Formula  Symmetry  Case  Functional  Result
Ti4CoSn  P4/mcc, no. 124  Cd_Sn center, 1 in 4  hybrid DFT (HSE06)  ΔE_sub 0.89 eV
CuSbTe  Pnma, no. 62  (100) facet, 12.8 Å film  DFT (PBEsol)  electron affinity (EA) 4.06 eV
Rb2MnI6  Fm-3m, no. 225  (111) facet, 6.4 Å film  DFT (PBEsol)  electron affinity (EA) 5.12 eV
Sc2GeSe4  I41/amd, no. 141  Al_Ge center, 1 in 4  r²SCAN+rVV10  calculated max. energy gap near EF 0.541 eV; calculated HOMO-LUMO gap 0.000 eV